Simulation summary

Cl on O's site in amorphous In-Ga-Zn oxide (In:Ga:Zn = 2:2:1), charge +1, as a chloride ion, with Cl bonded to Ga at 2.51 Å, In at 2.54 Å, Zn at 2.68 Å, In at 2.88 Å | r²SCAN (remark: a learned potential made the glass) | highest harmonic LVM wavenumber of the defect in a rigid host 248 cm⁻¹ | Bader charge on that Cl atom -0.64 e
NH$_2$/NH-terminated β-Si$_3$N$_4$(0001) (6.0 NH$_2$/nm², 6.0 NH/nm²), etch step (*N)2(*NH)Zr(NH2) + HF(g) + H2O(g) → (*N)2(*NH)ZrF + H2O(g) + NH3(g) (HF replacing NH2, with H2O as the proton's relay; Zr in place of the reacting Si atom; the site also has a dative bond to *NH), A$_{cell}$ = 1.50 nm² | r2SCAN+rVV10 | ΔE$_{ZPE}$ (separated reactants → separated products) 0.07 eV
aluminum arsenide (space group #216), recoiling Al atom, PKA bonded to 4 As, 144-atom supercell, 0 K, recoil along [1 1 0.17], 28° from the direction to a bonded neighbor, impact parameter 0.5 Å relative to the Al atom 4.0 Å ahead | r2SCAN molecular dynamics | peak kinetic energy of the most energetic secondary recoil for a primary recoil of 6.91 eV 1.9 eV | peak kinetic energy of the most energetic secondary recoil for a primary recoil of 8.29 eV 2.3 eV | peak kinetic energy of the most energetic secondary recoil for a primary recoil of 9.95 eV 2.7 eV | peak kinetic energy of the most energetic secondary recoil for a primary recoil of 11.9 eV 3.1 eV | peak kinetic energy of the most energetic secondary recoil for a primary recoil of 14.3 eV 3.6 eV | peak kinetic energy of the most energetic secondary recoil for a primary recoil of 15.7 eV 3.9 eV
ordered Hf$_{0.5}$Zr$_{0.5}$O$_2$ (space group #7), Si on the Hf site complexed with the O self-interstitial (Si$_\text{Hf}$–O$_\text{i}$), polar orthorhombic phase, Hf and Zr in alternate (001) planes, charge +2, at a 4-fold site of O, C1 symmetry, local vibrational mode: the 3rd highest of 5, mainly a stretch of O-O | r²SCAN | squared mass-weighted eigenvector weight on the defect's O having the longer O-O nearest-neighbor distance 0.49 | mode kinetic energy fraction on O at 1.47 Å from the defect's O 0.49
amorphous multicomponent oxide with In, Ga and Zn cations in a mole ratio of 2:3:1, 15 O atoms (those within 4 Å of the defect) at an O vacancy holding two H (charge 0; as two H on metals; the missing O was bonded to 1 In and 2 Ga; nearest metals Ga at 1.8 Å, In at 2.2 Å, Ga at 2.4 Å, Ga at 3.4 Å and Ga at 3.8 Å) | r²SCAN (remark: not checked against measurements; a learned potential made the glass) | site-averaged initial-state O 1s CLBE shift relative to the same sites without the defect -0.06 eV
ZnSe (F-43m) at a substitutional Li doping level of 6.9×10²⁰ cm⁻³ (Zn-site dopant fraction x = 3.12%), non-SOC calculation, ordered array of neutral impurities, host at its undoped r2SCAN lattice constants | TASK on r2SCAN geometries (remark: not checked against measurements) | Fermi level position below the VBM in a rigid-band model of the undoped host with the same number of holes 0.145 eV | rigid-band density of states at the Fermi level of the undoped host at the same hole concentration 7.2e+21 per eV per cm³
oxygen interstitial (O_i) in the vicinity of the Si(001)–SiO$_2$ interface (structural model 3), d = 2.4 Å from interface 1 into a-SiO$_2$, bonding: 2 Si (q = 0), 2 Si (q = -2) | TASK (remark: one site in one model; the defect moves or rebonds away from this site; its depth differs with its charge; the same calculation in HSE06 missed its lab check) | effective correlation energy U_eff at charge state -1 0.55 eV
CH$_2$CH$_2$I(ads) → C$_2$H$_4$(ads) + I(ads) on the Pt(111) surface | harmonic transition-state theory on r2SCAN+rVV10//rev-vdW-DF2 (remark: the same calculation in rev-vdW-DF2 missed its lab check on barriers) | log10 of the forward rate coefficient in s⁻¹ at 200 °C 12.7 | log10 of the forward rate coefficient in s⁻¹ at 300 °C 12.8 | log10 of the forward rate coefficient in s⁻¹ at 400 °C 12.9 | log10 of the reverse rate constant in s⁻¹ at 300 °C, per site at unit coverages -1.0
Ti_Ga-substituted α-Ga$_2$O$_3$ (R-3c) at an Ti fraction of 1.56% on the Ga site, 6.5×10²⁰ cm⁻³, periodic neutral dopants, r2SCAN lattice of the undoped material, dopant site symmetry 1, SOC not included | LAK on r2SCAN geometries (remark: not checked against measurements; another form is close in energy, and other methods may prefer it) | ratio of doped to pristine conduction band velocity where E$_F$ would lie with one electron per dopant, corrected for the array's zone folding 0.97 | spectral weight of the unfolded conduction band at the level corresponding to one electron per dopant 96 % | site-projected CB weight on Ti (at the filling level for 1 electron/dopant) 1.8 % | replaced-atom character of the undoped conduction band at the energy corresponding to a filling of one electron per dopant 0.9 %
amorphous oxide of In and Ga in the atomic ratio 2:1, In atom (bonded to 5 O; 3.65 Å from the defect) at interstitial H (charge -1; as a hydroxyl; nearest metals In at 2.8 Å, In at 2.9 Å, Ga at 2.9 Å, In at 3.0 Å and In at 3.1 Å) | r²SCAN (remark: not checked against measurements; a learned potential made the glass; metals trap two of the electrons, and in HSE06 such forms are almost never as stable as charge +1; includes a lasting rearrangement of the glass; without the cell's charged background, about 0.2 eV higher per unit of positive charge; with the core hole its sign may differ) | initial-state In 1s binding energy relative to the average for indium in the defect-free film 0.13 eV | In 1s binding energy shift in the initial-state approximation, relative to the same atom without the defect 0.09 eV
α-cristobalite SiO2(101) with 4.9 single silanols per nm², Sb atom (in C2H6OSSb; bonded to O and S, and to O of the surface) of the adsorbed product of the step O-Sb(OEt)2* + H2S → O-Sb(OEt)(SH)* + EtOH (earlier: Sb(OEt)3 binds at O-H and loses OEt as EtOH), coverage 0.61 per nm² | PBEsol ΔSCF on r2SCAN+rVV10 geometries (remark: not checked against measurements; the product may have lower forms; less sure, as electrons probably drifted into a level that the hole pulls down) | core-level Sb 3d5/2 binding-energy shift (relative to Sb bonded to 3 O in gaseous Sb(OEt)3) 0.30 eV
zinc telluride (space group #216), vanadium on the Zn site | r2SCAN+rVV10 with HSE06 band edges (remark: a further charge may be stable; this method missed its lab check) | most positive stable charge 1 e | lower end of the stable charge-state range -1 e
(CH3)2NNH2 adsorbed on CO-precovered Ir(111) with 7.8 CO per nm², 1.03 nm² cell | RPBE//rev-vdW-DF2 (remark: the same calculation in rev-vdW-DF2 missed its lab check on clean surfaces; the layer rearranges into a higher form than its reference, and a lower one may exist) | adsorption energy (negative values indicate binding) 1.03 eV | adsorption energy difference from the bare surface (positive if weaker) 1.50 eV
Sb2Te3, recoiling Te atom, tetradymite structure, bonded to 3 Sb, 140-atom cell at 0 K, at r2SCAN+rVV10's lattice, kicked about 3° off [000-1], 121° from pointing at a bonded neighbour, on a line that passes 2.2 Å from the Sb atom 4.8 Å ahead | r2SCAN molecular dynamics (remark: not checked against measurements; from the kinematics of one head-on collision with a free atom) | minimum incident H ion energy to transfer the threshold displacement energy (any surviving defect) 334 eV | minimum incident He ion energy to transfer the threshold displacement energy (any surviving defect) 88.2 eV | minimum incident B ion energy to transfer the threshold displacement energy (any surviving defect) 36.1 eV | minimum incident F ion energy to transfer the threshold displacement energy (any surviving defect) 23.0 eV | minimum incident Ar ion energy to transfer the threshold displacement energy (any surviving defect) 14.3 eV | minimum incident As ion energy to transfer the threshold displacement energy (any surviving defect) 11.2 eV
TaSi2 (space group P6222), C migration by the interstitial mechanism, in the fastest direction, along [001], under 1 bar each of CH4 and H2, as if the solution stayed dilute and no compound formed | r2SCAN+rVV10 + harmonic transition-state theory on rescaled r2SCAN geometries and vibrations (remark: not checked against measurements) | log₁₀[Φ/(atoms m⁻¹ s⁻¹)] at 100 °C -41.3 | log₁₀[Φ/(atoms m⁻¹ s⁻¹)] at 400 °C -10.5 | log₁₀[Φ/(atoms m⁻¹ s⁻¹)] at 800 °C 4.1
gaseous HfCl4(thf), name: tetrachloro(tetrahydrofuran)hafnium | G0W0@ωB97X-D3(BJ)//ωB97X-D3(BJ) (remark: not checked against measurements) | E$_B$ of occupied level 25 (numbered from the HOMO, degenerate levels grouped) 33.3 eV
polar Pca2₁ phase of HfO$_2$ with 6.25 cat.% Mg and compensating vacancies on 3.12% of O sites, (111) thin film, in-plane biaxial strain +2%, one Hf$_{30}$Mg$_2$O$_{62}$ quasirandom supercell, homogeneous ferroelectric switching with the path passing through the tetragonal polymorph | PBEsol (remark: the same calculation in r2SCAN+rVV10 missed its lab check; the tetragonal structure is distorted; real films switch at far lower fields) | intrinsic coercive field from the maximum slope of the switching path, forward 12.2 MV/cm | E$_c$,int from the path's maximum slope, backward direction 15.2 MV/cm
vacant As site near the boundary between HfO$_2$ and GaAs(110), interface 1, upper (110) surface of GaAs adjoining HfO$_2$: site 7.1 Å within GaAs, bonded to 4 Ga | HSE06 (remark: one site in one model; a metastable level; this method missed its lab check; includes rebonding) | trap energy E$_T$ − E$_v$ in GaAs band-edge reference, vertical transition +1 → 0 1.18 eV | reorganisation energy released in charge state 0 after vertical charge transition from +1 0.44 eV | trap energy E$_T$ − E$_v$ in GaAs band-edge reference, vertical transition 0 → +1 0.31 eV | reorganisation energy released in charge state +1 after vertical charge transition from 0 0.43 eV | ΔQ (+1/0) 5.6 amu^½ Å
gaseous butanal, C atom (bonded to 2 H and 2 C; C-C 1.52 Å), free molecule | CCSD(T) with a fixed core hole on r2SCAN+rVV10 geometries | C 1s binding energy shift relative to C bonded to 4 H in gas-phase CH$_4$ -0.03 eV
Mo((CH3)3CN)2(N(CH3)2)2 adsorbed on Mo(110) precovered with 9.1 CO per nm², 1.75 nm² cell | optB88-vdW//rev-vdW-DF2 (remark: the same calculation in rev-vdW-DF2 missed its lab check on clean surfaces; it binds differently on the clean surface) | adsorption energy difference from the bare surface (positive if weaker) 3.26 eV
amorphous InGaZnO$_4$ quenched at 3 K/ps, O atom (bonded to 1 Ga and 2 Zn; 3.06 Å from the defect) at interstitial H (charge -1; as a hydroxyl; nearest metals Ga at 2.4 Å, Ga at 2.4 Å, Zn at 2.6 Å, Ga at 3.2 Å and Ga at 3.3 Å) | r²SCAN (remark: such values missed their lab check; a learned potential made the glass; it may ionize in a larger cell; metals trap two of the electrons, and in HSE06 such forms are almost never as stable as charge +1) | ¹⁷O QCC (C_Q) -5.91 MHz | asymmetry parameter η of the electric field gradient tensor 0.74
monoclinic gallia, Ti on the Ga site complexed with Zn on the Ga site (TiGa–ZnGa), charge +1, spin 1/2, on the Ga site with 4 O at a mean 1.84 Å and the Ga site with 6 O at a mean 2.00 Å, about C1 symmetry, nucleus: Ga with 4 O at 1.83 to 1.87 Å, 3.29 Å from the atom with the most spin | r2SCAN on HSE06 geometries (remark: the isotropic part lacks core polarization; in a test radical the isotropic part was over 25% off the all-electron value) | ⁶⁹Ga isotropic hyperfine coupling -32.9 MHz | axial hyperfine coupling constant b of ⁶⁹Ga (with A∥ = a + 2b) 0.68 MHz
InP (space group F-43m), recoiling In atom, bonded to 4 P, 144-atom cell at 0 K, kicked about 3° off [111], 3° from pointing at a bonded neighbour, on a line that passes 0.1 Å from the P atom 2.5 Å ahead | r2SCAN molecular dynamics (remark: not checked against measurements) | threshold displacement energy for any permanent damage 11.4 eV | minimum recoil energy to create a vacancy–interstitial pair of either the recoiling atom or another atom 11.4 eV
F on O's site in amorphous In-Zn oxide (In:Zn = 1:3), mean over sites | DD-PBE0 + transition-state theory with r2SCAN prefactors (remark: a learned potential made the glass; not checked against measurements; a lower hop is often missed; one hop doesn't show how mobile it is) | log₁₀ of the minimum-barrier F site-to-site hop rate (per s), charge +1, at 100 °C -9.2 | log₁₀ of the minimum-barrier F site-to-site hop rate (per s), charge +1, at 250 °C -2.9 | log₁₀ of the minimum-barrier F site-to-site hop rate (per s), charge +1, at 400 °C 0.6